First-principles data

Q: What does r²SCAN give for a (0001) slab of Sc$_2$Fe$_3$Al [R-3m, no. 166]?
A: The surface energy is 1.91 J/m².

Q: What does r2SCAN+U give for a (12-1) slab of Ca$_2$TaMoO$_6$ [P2$_1$/m, no. 11]?
A: The surface energy is 1.45 J/m².

Q: What does r²SCAN give for the (110) surface of YAlGe [Cmcm]?
A: The surface energy is 1.21 J/m².

Task: estimate the r²SCAN result for a (100) slab of AcGaO$_3$ [Pm-3m, no. 221].
Answer: surface energy 1.66 J/m²

Task: estimate the r²SCAN result for a (01-12) slab of Ba$_3$Nb$_2$O$_8$ [R-3, no. 148].
Answer: surface energy 0.64 J/m²

Q: What does r2SCAN+rVV10 give for a (100) slab of Sc$_3$PbO [Pm-3m, no. 221]?
A: The surface energy is 1.09 J/m².

Q: What does r²SCAN give for a (001) slab of Hf$_3$PtN [Pnma, no. 62] (remark: perhaps lowered by a distortion)?
A: The surface energy is 2.29 J/m².

Q: What does r²SCAN give for a (110) slab of VSbO$_5$ [Cc, no. 9] (remark: may be polar)?
A: The surface energy is 0.59 J/m².